{"compound": "PtCoAl3", "space_group": "P21/m", "method": "r2SCAN", "mean distance from Co to its 11 nearest neighbours [Å]": 2.562}
{"compound": "Co3RhPt2Al8", "space_group": "Cm", "method": "r2SCAN", "mean distance from Co to its 11 nearest neighbours [Å]": 2.589, "mean distance from Rh to its 11 nearest neighbours [Å]": 2.639}